DFT results

compound, symmetry, theory, minimum optical phonon frequency ω_min at the Γ point (imaginary modes negative) [cm-1]
tetragonal Rb2BaPtO4, "I-4m2, no. 119", HSE, -48.30